{"formula": "BeZnSeTe", "sg": "R3m", "case": "biaxial ε∥ = -3%, (0001) plane", "xc": "GGA-PBEsol", "elastic constant C33 [GPa]": 144.4, "elastic constant C44 [GPa]": 28.68, "energy relative to the unstrained cell [meV/atom]": 19.05, "mean in-plane stress, positive in tension [GPa]": -4.469, "Poisson's ratio (Hill average)": 0.296, "longitudinal speed of sound in a polycrystal [km/s]": 4.729}
{"formula": "CaCN2", "sg": "R-3m", "case": "biaxial ε∥ = +1.6%, (0001) plane", "xc": "GW (G₀W₀@PBE)", "calculated band gap [eV]": 5.35}
{"formula": "RbScS2", "sg": "R-3m", "xc": "GGA-PBEsol", "elastic constant C33 [GPa]": 103.5, "elastic constant C44 [GPa]": 32.79, "Poisson's ratio (Hill average)": 0.242, "longitudinal speed of sound in a polycrystal [km/s]": 5.263, "transverse speed of sound in a polycrystal [km/s]": 3.071, "elastic Debye temperature [K]": 354.1}
{"formula": "TiVC2", "sg": "P4/mmm", "xc": "r2SCAN meta-GGA", "formation energy [eV per atom]": -0.80}